Within hybrid DFT (HSE06), cubic K3NbSe4 (space group I-43m) is found to have a computed Eg of 2.47 eV.
cubic CeIr6Sb (space group Fm-3m) was studied in DFT (r2SCAN), where its magnetic moment per atom equals 0.00 μ_B/atom.
Within r2SCAN+U, tetragonal K2NiPtF6 (space group P4/m) is found to have a magnetic moment per atom of 0.00 μ_B/atom.
Within DFT (r2SCAN), SrZn2 (space group Fd-3m) is found to have a formation energy from the elements of -0.16 eV/atom.
monoclinic PtSiS (space group P21) was studied in r2SCANh, where its computed smallest direct gap equals 1.76 eV and its D_calc equals 8.59 g/cc.
Within r2SCAN+rVV10, monoclinic Pb7Hg3S10 (space group C2/m) is found to have a volume per atom of 26.1 A^3/atom.
orthorhombic TlSr3Fe2O8 (space group Pmm2) was studied in DFT (r2SCAN), where its site magnetic moment (max.) equals 3.35 Bohr magnetons, its magnetization equals 0.00 T, its unsigned degree of spin polarisation at EF equals 0.0 % and its energy of the lowest non-ferromagnetic order relative to the ferromagnetic state equals -127 meV per magnetic atom.
Within r2SCAN+rVV10, rhombohedral Ag3BiCl6 (space group R-3) is found to have a volume per atom of 25.4 A^3/atom.
WC-type ZrS (space group P-6m2) was studied in DFT-PBE, where its shear modulus equals 86.8 GPa and its Young's modulus of elasticity equals 216 GPa.
RhSn4 (space group P3121) was studied in DFT (r2SCAN), where its volume per atom equals 23.3 A^3/atom.
monoclinic Pb2HfTiO6 (space group Cm) was studied in hybrid DFT (HSE06), where its computed Eg equals 3.90 eV.
Within r2SCAN+rVV10, Pd2SeSCl2 (space group Cm) is found to have a formation energy from the elements of -0.53 eV/atom.
Within r2SCAN+rVV10, Y(OH)Se (space group P3m1) is found to have a formation energy from the elements of -2.17 eV/atom.
Within r2SCAN+rVV10, RbTaTe3 (space group P63/mmc) is found to have a magnetic moment per atom of 0.00 μ_B/atom.
monoclinic C4O2S4 (space group P21/c) was studied in r2SCAN+D4, where its D_calc equals 1.99 g/cc and its energy relative to competing phases equals 279 meV per atom.
Within DFT (r2SCAN), monoclinic NiV2S4 (space group C2/m) is found to have a site magnetic moment (max.) of 1.57 Bohr magnetons, a magnetization of 0.21 T and an unsigned degree of spin polarisation at EF of 100 %.